DFT results

a (111)-oriented NiTh₄N₄ surface (space group P4/nmm, tetragonal) (without spin polarization) was studied in DFT (r2SCAN), where its surface energy per unit area equals 1.4 J/m².

Nb₄Mn₈AlSn₃ (space group Pm-3m, cubic) was studied in r2SCAN+rVV10, where its formation energy per atom equals -0.2 eV/atom.

Within r2SCAN+rVV10, Au₂SbI (space group P-3, trigonal) is found to have a formation energy per atom of -0.1 eV/atom.

Within r2SCAN+U, SrMnO2(SO4) (space group P21/c) is found to have a magnetization M of 0.0 μB per atom.

Within r2SCAN+DMFT at 600 K with a fixed double counting, paramagnetic, CoCu₇ (space group Fm-3m, cubic) (double counting: fixed, bands: r2scan, kelvin: 600) is found to have a PM-state E_gap (DMFT) of 0.0 eV, a largest screened local moment along one axis from paramagnetic DMFT of 0.87 Bohr magnetons and a highest DMFT-calculated instantaneous local moment along the quantization axis of 1.54 Bohr magnetons.

Within r2SCAN+rVV10, NbCoAs2 (space group P63/mmc) is found to have a density ρ of 8.13 g/cm^3, an E_coh per atom of 4.97 eV/atom and a DOS at the Fermi level of 0.466 per eV per atom.

Li₅BiO (space group P4/mmm, tetragonal) was studied in DFT (r2SCAN), where its density ρ equals 3.57 g/cm^3, its formation energy with respect to competing phases equals 157 meV atom⁻¹, its E_coh per atom equals 2.91 eV/atom and its DOS at the Fermi level equals 0.01 per eV per atom.

Within DFT (r2SCAN), TiNi (space group P2/m) (no spin) is found to have a density ρ of 6.69 g/cm^3 and a DOS at the Fermi level of 1.119 per eV per atom. Experiment gives TiNi (austenite, Pm-3m) a density of 6.45 g/cm³.

Within r2SCAN+DMFT at 600 K with a fixed double counting, paramagnetic, Nb₃CrMn₂AlSi₂ (space group Amm2, orthorhombic) (double counting: fixed, bands: r2scan, kelvin: 600) is found to have a PM-state E_gap (DMFT) of 0.0 eV, a largest screened local moment along one axis from paramagnetic DMFT of 1.10 Bohr magnetons and a highest DMFT-calculated instantaneous local moment along the quantization axis of 2.27 Bohr magnetons.

Within DFT (r2SCAN), a (100)-oriented Fe₃Al surface (space group Pm-3n, cubic) is found to have a work function φ of 4.0 eV.

Ag₂HfIrO₅ (space group C2/m, monoclinic) was studied in DFT (r2SCAN), where its volume magnetization μ0M equals 0.00 T and its energy by which FM order is favored over the best competing order equals -2 meV per magnetic atom.

alpha-MnAs (space group P6₃/mmc, hexagonal) was studied in DFT (r2SCAN), where its magnetization M equals 1.8 μB per atom. When MnAs (P63/mmc) is measured, the saturation moment per atom is 1.7 μB (NiAs type, extrapolated to 0 K, magnetization).

Within a learned potential, on a structure that the potential relaxed and DFT didn't, Fe₄BeB₇ (space group P1, triclinic) is found to have a volume of the MLFF-optimized structure without DFT optimization of 7.31 A^3/atom, a MLFF formation energy E_form of the MLFF-optimised structure without DFT re-optimisation of -0.144 eV/atom and a ΔE_MLIP vs. competing phases (MLIP-relaxed, not DFT-relaxed) of 95 meV atom⁻¹.

Within DFT (r2SCAN), a (10-14)-oriented Bi₃InIr₄O₁₄ surface (space group R-3m, rhombohedral) is found to have a surface energy per unit area of 1.5 J/m².

Within DFT (r2SCAN), GdN (space group Fm-3m) is found to have a Young's modulus E of 276 GPa.

Within r2SCAN+rVV10, ZnTe (space group Pnnm) is found to have a magnetization M of 0.0 μB per atom.

Fe₃PdSb₄ (space group P6₃/mmc, hexagonal) was studied in DFT (r2SCAN), where its V/N equals 19 A^3/atom.

Within DFT (r2SCAN), V₅Si₃ (space group C2/m, monoclinic) is found to have a formation energy per atom of -0.6 eV/atom. As measured, V5Si3 (tetragonal, I4/mcm) has a formation enthalpy of -115 kcal/mol (298 K).

Within DFT (r2SCAN), the (130) surface of MnCo2As (space group I-4) is found to have a surface energy per unit area of 1.1 J/m².

The (10-2) surface of Na4Ga2S5 (space group P21/c) was studied in DFT (r2SCAN), where its surface energy per unit area equals 0.3 J/m².

Within DFT (r2SCAN), Ba2Sr3O5 (space group C2/m) is found to have a density ρ of 5.46 g/cm^3, a formation energy with respect to competing phases of 23 meV atom⁻¹ and an E_coh per atom of 5.23 eV/atom.

Sc2MoO6 (space group C2/c) (no spin) was studied in DFT (r2SCAN), where its V/N equals 11 A^3/atom.

Ti₈Si (space group Cmmm, orthorhombic) was studied in DFT (r2SCAN), where its formation energy per atom equals -0.2 eV/atom.

Ca₃Hf₂Ge (space group Pmmn, orthorhombic) was studied in DFT (r2SCAN), where its calculated E_gap equals 0.0 eV.